Calculated properties

With LC-ωPBE-D3(BJ)/SMD//B3LYP-D4, we obtain for the aqueous cleavage of the Si-O bond of Si-OH at a corner of the cage Si4O6, whose other corners bear H (a cluster model of SiO2) by water (helped by H3PO4) (3 extra explicit H2O, [etchant] = 1 M, associative pathway) (remark: this method missed its lab check; in ωB97M-V/SMD it lies below a neighboring minimum, so is no barrier from that side; a structure keeps a stray imaginary mode) a G(TS2, 2 H transfers) − G(separated reactants) at 25 °C of 48.7 kJ mol⁻¹.
Calculations on aqueous OH⁻ attack on the Si-H bond of the silicon native oxide model cluster Si(OSiH$_{3}$)(SiH$_{3}$)$_{2}$-H in the presence of N(CH$_{3}$)$_{4}$⁺ (3 extra explicit H2O, [preassociated etchant] = 1 M, associative mechanism) with PBE0-D3(BJ)/SMD//B3LYP-D4 (remark: this method missed its lab check; no saddle was found, so a constrained structure stands in for it) yield a ΔG$_{TS2}$ relative to the free reactants (Si-H breaking, T = 25 °C) of 35.8 kJ mol⁻¹.
Calculations on the aqueous cleavage of the Hf-O bond of Hf(OH)3-OAl(OH)2(H2O) (a cluster model of doped or mixed HfO2) by F⁻ (3 added explicit waters, c(etchant) = 1 mol/L, via initial addition of the new group to the metal) with ωB97M-V/C-PCM//B3LYP-D4 (remark: this method missed its lab check; includes the metal's uptake of water; the metal may hold too few waters; forms with a further bridge, which can be much lower, were left out) yield a ΔG$_{TS2}$ relative to the free reactants (Hf-O breaking, T = 25 °C) of -92.3 kJ mol⁻¹.
With PBE0-D3(BJ)/SMD//B3LYP-D4, we obtain for aqueous-phase scission of the silicon–germanium bond in Si(GeH$_{3}$)(OH)$_{2}$-GeH$_{3}$ (a molecular model for SiGe) by the OH⁻ ion (4 extra explicit H2O, [etchant] = 1 M, associative pathway) (remark: this method missed its lab check; in ωB97M-V/SMD it lies below a neighboring minimum, so is no barrier from that side) a ΔG$_{TS2}$ relative to the free reactants (Si-Ge breaking, T = 25 °C) of 8.6 kJ mol⁻¹.
With ωB97M-V/SMD//B3LYP-D4, we obtain for the aqueous oxidation of the Si-Si bond of Si(AsH2)(SiH3)(OH)-SiH3 (a cluster model of silicon with arsenic) by H2O2 (stepwise oxidation mechanism, 3 additional explicit waters, etchant concentration 1 mol/L) (remark: this method missed its lab check; in ωB97M-V/SMD it lies below a neighboring minimum, so is no barrier from that side) a Gibbs free energy change from the isolated reactants to the second transition state (hydrogen transfer) at 25 °C of 79.8 kJ mol⁻¹.
With PBE0-D3(BJ)/SMD//B3LYP-D4, we obtain for acid hydrolysis of the Ge–Si bond in the SiGe cluster model GeH(OH)$_{2}$-SiH$_{3}$ by aqueous H$_{3}$O⁺ (3 more waters included explicitly, 1 mol dm⁻³ etchant, proceeds dissociatively) (remark: this method missed its lab check; no saddle was found, so a constrained structure stands in for it; probably too high, as the hydronium must stay beside the bond) a ΔG$_{TS2}$ relative to the free reactants (Ge-O bond forming, T = 25 °C) of 146.9 kJ mol⁻¹.
Calculations on Si–H bond cleavage by water, assisted by aqueous NH$_{3}$, in Si(SiH$_{3}$)$_{2}$(OH)-H (a cluster model of Si) (3 extra explicit H2O, [etchant] = 1 M, associative pathway) with DLPNO-CCSD(T)/CBS//B3LYP-D4 plus ωB97M-V/SMD solvation (remark: this method missed its lab check; no saddle was found, so a constrained structure stands in for it) yield a ΔG$_{TS2}$ relative to the free reactants (Si-H breaking, T = 25 °C) of 88.6 kJ mol⁻¹.
Calculations on the aqueous cleavage of the Si-O bond of Si(OH)2F-OH by HF2⁻ with NH4⁺ (3 extra explicit H2O, [preassociated etchant] = 1 M, associative mechanism) with ωB97M-V/SMD//B3LYP-D4 (remark: this method missed its lab check; in ωB97M-V/SMD it lies below a neighboring minimum, so is no barrier from that side) yield a Gibbs free energy change from the isolated reactants to the second transition state (hydrogen transfer) at 25 °C of 17.4 kJ mol⁻¹.
With LC-ωPBE-D3(BJ)/SMD//B3LYP-D4, we obtain for the aqueous cleavage of the Si-O bond of Si(OH)2-O in the ring Si(OH)2O(SiH2O)3 (a cluster model of SiO2) by HF2⁻ with NH4⁺ (3 extra explicit H2O, [preassociated etchant] = 1 M, associative mechanism) (remark: this method missed its lab check; in ωB97M-V/SMD it lies below a neighboring minimum, so is no barrier from that side) a Gibbs free energy change from the isolated reactants to the second transition state (hydrogen transfer) at 25 °C of 39.5 kJ mol⁻¹.
Calculations on the Si–N bond-breaking reaction between OH⁻ and a cluster mimicking silicon nitride (Si(NH$_{2}$)$_{3}$-NH$_{2}$) under aqueous conditions (1 extra explicit H2O, etchant concentration 1 mol/L, stepwise via adduct) with LC-ωPBE-D3(BJ)/SMD//B3LYP-D4 (remark: this method missed its lab check; in ωB97M-V/SMD it lies below a neighboring minimum, so is no barrier from that side; with so few waters the separated reactants lie too high, so the etchant seems too reactive) yield a Gibbs free energy change from the isolated reactants to the second transition state (hydrogen transfer) at 25 °C of 35.7 kJ mol⁻¹.
Calculations on the wet-etch reaction in which aqueous HF$_{2}$⁻ breaks the Si-Si bond of silicon modeled as a SiH(SiH$_{3}$)$_{2}$-SiH$_{3}$ cluster (1 extra explicit H2O, etchant concentration 1 mol/L, stepwise via adduct) with ωB97M-V/SMD//B3LYP-D4 (remark: this method missed its lab check; no saddle was found, so a constrained structure stands in for it; with so few waters the separated reactants lie too high, so the etchant seems too reactive) yield a ΔG(TS2, Si–Si cleavage) vs. separated reactants at 25 °C of 115.5 kJ mol⁻¹.
With LC-ωPBE-D3(BJ)/SMD//B3LYP-D4, we obtain for In-As bond breaking by H2O in the water-solvated In(OH)$_{2}$(H$_{2}$O)-AsH$_{2}$ cluster model of InAs (no additional explicit waters, 1 M etchant, hydrolysis path) (remark: this method missed its lab check; in ωB97M-V/SMD it lies below a neighboring minimum, so is no barrier from that side; includes the metal's uptake of water; the metal may hold too few waters) a ΔG$_{TS2}$ relative to the free reactants (In-As breaking, T = 25 °C) of 59.8 kJ mol⁻¹.
Calculations on the aqueous cleavage of the Ga-O bond of Ga(OH)2(H2O)-OZn(OH)(H2O)2 (a cluster model of an oxide of In, Ga, Zn or Sn, such as IGZO or ITO) by oxalic acid (3 added explicit waters, c(etchant) = 1 mol/L, via initial addition of the new group to the metal) with ωB97M-V/SMD//B3LYP-D4 (remark: this method missed its lab check; no saddle was found, so a constrained structure stands in for it; in ωB97M-V/SMD it lies below a neighboring minimum, so is no barrier from that side; includes the metal's uptake of water; the metal may hold too few waters; forms with a further bridge, which can be much lower, were left out) yield a ΔG$_{TS2}$ relative to the free reactants (Ga-O bond forming, T = 25 °C) of -64.1 kJ mol⁻¹.
With r²SCAN-D4/SMD//B3LYP-D4, we obtain for the aqueous cleavage of the Si-O bond of Si((CH2)3NH2)(OH)2-OSiH3 (a cluster model of a low-k film or a silane's monolayer) by acid hydrolysis with H3O⁺ (3 extra explicit H2O, [etchant] = 1 M, associative pathway) (remark: this method missed its lab check; in ωB97M-V/SMD it lies below a neighboring minimum, so is no barrier from that side) a Gibbs free energy change from the isolated reactants to the second transition state (hydrogen transfer) at 25 °C of 50.1 kJ mol⁻¹ and a Gibbs energy ΔG at 25 °C of transition state 3 (silicon–oxygen bond cleavage accompanied by hydrogen transfer) referenced to infinitely separated reactants of 45.1 kJ mol⁻¹.
With DLPNO-CCSD(T)/CBS//B3LYP-D4 plus ωB97M-V/SMD solvation, we obtain for splitting of Si(CH$_{3}$)(OH)$_{2}$–CH$_{3}$ (a cluster mimicking low-k organosilica) at the Si–C bond by HF under aqueous conditions (3 more waters included explicitly, 1 mol dm⁻³ etchant, proceeds dissociatively) (remark: this method missed its lab check; no saddle was found, so a constrained structure stands in for it) a relative free energy ΔG of transition state 2 (Si–F bond making accompanied by 2 H transfers) at 25 °C with the separated reactants taken as zero of 126.2 kJ mol⁻¹.
With DLPNO-CCSD(T)/CBS//B3LYP-D4 plus ωB97M-V/SMD solvation, we obtain for the aqueous cleavage of the Si-O bond of Si(OH)3-OH by HF2⁻ (4 further explicit waters, etchant at 1 mol/L, associative path) (remark: this method missed its lab check; in ωB97M-V/SMD it lies below a neighboring minimum, so is no barrier from that side) a Gibbs free energy change from the isolated reactants to the second transition state (hydrogen transfer) at 25 °C of 30.9 kJ mol⁻¹.
With ωB97M-V/SMD//B3LYP-D4, we obtain for the reaction Ge(GeH$_{3}$)(OH)F-GeH$_{3}$ + HF$_{2}$⁻ (Ge-Ge cleavage, aqueous, Ge cluster model) (3 extra explicit H2O, [etchant] = 1 M, associative pathway) (remark: this method missed its lab check; no saddle was found, so a constrained structure stands in for it) a ΔG(TS2, Ge–Ge cleavage) vs. separated reactants at 25 °C of 121.0 kJ mol⁻¹.
Calculations on the GaCl$_{2}$(H$_{2}$O)-AsH$_{2}$ + Br$_{2}$ reaction in water (Ga–As bond oxidation, cluster model of GaAs) (stepwise oxidation mechanism, 3 additional explicit waters, etchant concentration 1 mol/L) with r²SCAN-D4/SMD//B3LYP-D4 (remark: this method missed its lab check; in ωB97M-V/SMD it lies below a neighboring minimum, so is no barrier from that side; includes the metal's uptake of water; the metal may hold too few waters) yield a ΔG$_{TS2}$ relative to the free reactants (Ga-As breaking, T = 25 °C) of -160.6 kJ mol⁻¹.
With ωB97M-V/SMD//B3LYP-D4, we obtain for Si-N bond breaking by H2O (aqueous, Si3N4 cluster model Si(NH$_{2}$)$_{2}$(OH)-NHSiH$_{3}$) (1 extra explicit H2O, pure water, associative mechanism) (remark: this method missed its lab check; in ωB97M-V/SMD it lies below a neighboring minimum, so is no barrier from that side) a Gibbs free energy change from the isolated reactants to the second transition state (hydrogen transfer) at 25 °C of 45.1 kJ mol⁻¹ and a G$_{rel}$ of the 3rd TS (H transfer, T = 25 °C, zero at separated reactants) of 43.5 kJ mol⁻¹.
With LC-ωPBE-D3(BJ)/SMD//B3LYP-D4, we obtain for the aqueous cleavage of the Si-Si bond of SiH2(SiH3)-SiH3 (a cluster model of silicon) by OH⁻ (no further explicit waters, etchant at 1 mol/L, associative path) (remark: this method missed its lab check; no saddle was found, so a constrained structure stands in for it; with so few waters the separated reactants lie too high, so the etchant seems too reactive) a ΔG(TS2, Si–Si cleavage) vs. separated reactants at 25 °C of 18.6 kJ mol⁻¹.
With PBE0-D3(BJ)/SMD//B3LYP-D4, we obtain for HF attack on a Ge(OH)$_{3}$-OSiH$_{3}$ cluster representing oxidized SiGe with Ge–O bond rupture in aqueous medium (2 extra explicit H2O, [etchant] = 1 M, associative pathway) (remark: this method missed its lab check; in ωB97M-V/SMD it lies below a neighboring minimum, so is no barrier from that side) a Gibbs free energy change from the isolated reactants to the second transition state (hydrogen transfer) at 25 °C of 23.7 kJ mol⁻¹.
With DLPNO-CCSD(T)/CBS//B3LYP-D4 plus ωB97M-V/SMD solvation, we obtain for the aqueous cleavage of the Si-N bond of SiF3-N(CH3)2 (a cluster model of SiCN) by HF (3 further explicit waters, etchant at 1 mol/L, associative path) (remark: this method missed its lab check; in ωB97M-V/SMD it lies below a neighboring minimum, so is no barrier from that side) a G(TS2, 2 H transfers) − G(separated reactants) at 25 °C of 17.8 kJ mol⁻¹.
With PBE0-D3(BJ)/SMD//B3LYP-D4, we obtain for Si–Ge bond cleavage in SiH$_{2}$(OH)-Ge(SiH$_{3}$)$_{3}$ (a cluster model of SiGe) by F⁻ in aqueous solution (3 extra explicit H2O, [etchant] = 1 M, associative pathway) (remark: this method missed its lab check; no saddle was found, so a constrained structure stands in for it; in ωB97M-V/SMD it lies below a neighboring minimum, so is no barrier from that side) a ΔG$_{TS2}$ relative to the free reactants (Si-Ge breaking, T = 25 °C) of 21.6 kJ mol⁻¹.
With ωB97M-V/C-PCM//B3LYP-D4, we obtain for the Ge(SiH$_{3}$)(OH)$_{2}$-SiH$_{3}$ + H$_{2}$O$_{2}$ reaction in water (Ge–Si bond oxidation, cluster model of SiGe) (1 further explicit water, etchant at 1 mol/L, multistep oxidation) (remark: this method missed its lab check; no saddle was found, so a constrained structure stands in for it; in ωB97M-V/SMD it lies below a neighboring minimum, so is no barrier from that side) a ΔG$_{TS2}$ relative to the free reactants (Ge-Si breaking, T = 25 °C) of 87.7 kJ mol⁻¹.
Calculations on the aqueous cleavage of the Si-O bond of Si(OH)2F-OH by F⁻ with NH4⁺ (3 extra explicit H2O, [preassociated etchant] = 1 M, associative mechanism) with PBE0-D3(BJ)/SMD//B3LYP-D4 (remark: this method missed its lab check; in ωB97M-V/SMD it lies below a neighboring minimum, so is no barrier from that side) yield a G(TS2, 2 H transfers) − G(separated reactants) at 25 °C of 35.3 kJ mol⁻¹.
With PBE0-D3(BJ)/SMD//B3LYP-D4, we obtain for the aqueous cleavage of the Si-N bond of Si(SiH3)3-NHSiH3 (a cluster model of silicon-rich nitride) by HF with H3O⁺ (3 further explicit waters, etchant at 1 mol/L, its parts already together, associative path) (remark: this method missed its lab check; no saddle was found, so a constrained structure stands in for it) a ΔG$_{TS2}$ relative to the free reactants (Si-N breaking, T = 25 °C) of 15.6 kJ mol⁻¹.
With ωB97M-V/C-PCM//B3LYP-D4, we obtain for the hydrolytic Si–N bond cleavage in the silicon nitride model cluster Si(NHSiH$_{3}$)$_{2}$(OH)–NHSiH$_{3}$ by water with CH₃COOH assistance in the aqueous phase (3 extra explicit H2O, [etchant] = 1 M, associative pathway) (remark: this method missed its lab check; in ωB97M-V/SMD it lies below a neighboring minimum, so is no barrier from that side) a ΔG$_{TS2}$ relative to the free reactants (Si-N breaking, T = 25 °C) of 29.9 kJ mol⁻¹.
Calculations on acid-mediated hydrolysis of the silicon–bromine bond by aqueous H$_{3}$O⁺ on a halogen-etched silicon surface modeled as a Si(SiH$_{3}$)$_{3}$–Br cluster (4 extra explicit H2O, [etchant] = 1 M, associative pathway) with ωB97M-V/C-PCM//B3LYP-D4 (remark: this method missed its lab check; in ωB97M-V/SMD it lies below a neighboring minimum, so is no barrier from that side; probably too high, as the hydronium must stay beside the bond) yield a Gibbs energy of the Si–Br cleavage/H-transfer transition state TS2 at 25 °C relative to the reactants at infinite separation of 56.6 kJ mol⁻¹.
With LC-ωPBE-D3(BJ)/SMD//B3LYP-D4, we obtain for Si-N bond breaking by H2O (aqueous, Si3N4 cluster model SiF$_{3}$-NHSiF$_{3}$) (associative pathway in pure water, 3 extra explicit H2O) (remark: this method missed its lab check; in ωB97M-V/SMD it lies below a neighboring minimum, so is no barrier from that side) a Gibbs free energy change from the isolated reactants to the second transition state (hydrogen transfer) at 25 °C of -23.1 kJ mol⁻¹.
With r²SCAN-D4/SMD//B3LYP-D4, we obtain for the aqueous cleavage of the Si-Cl bond of Si(SiH3)3-Cl (a cluster model of silicon after a halogen's etch) by F⁻ (6 further explicit waters, etchant at 1 mol/L, associative path) (remark: this method missed its lab check; no saddle was found, so a constrained structure stands in for it) a ΔG$_{TS2}$ relative to the free reactants (Si-Cl breaking, T = 25 °C) of -16.8 kJ mol⁻¹.
With r²SCAN-D4/SMD//B3LYP-D4, we obtain for the aqueous cleavage of the Ti-N bond of Ti(OOH)(OH)2-NHTi(OH)3 (a cluster model of titanium nitride in peroxide) by HF2⁻ (3 added explicit waters, c(etchant) = 1 mol/L, via initial addition of the new group to the metal) (remark: this method missed its lab check; no saddle was found, so a constrained structure stands in for it; a structure keeps a stray imaginary mode; includes the metal's uptake of water; the metal may hold too few waters; forms with a further bridge, which can be much lower, were left out) a ΔG$_{TS2}$ relative to the free reactants (Ti-N breaking, T = 25 °C) of -36.3 kJ mol⁻¹.
With ωB97M-V/C-PCM//B3LYP-D4, we obtain for the cleavage of the Al–O bond by HCl in water for the Al(OH)$_{2}$(H$_{2}$O)-OAl(OH)$_{2}$(H$_{2}$O) cluster model of Al$_{2}$O$_{3}$ (pathway with the new ligand coordinating to the metal first, 3 additional explicit waters, preformed etchant complex at 1 mol/L) (remark: this method missed its lab check; the vibrations don't confirm a saddle; includes the metal's uptake of water; the metal may hold too few waters; forms with a further bridge, which can be much lower, were left out) a ΔG$_{TS2}$ relative to the free reactants (Al-O breaking, T = 25 °C) of -18.8 kJ mol⁻¹.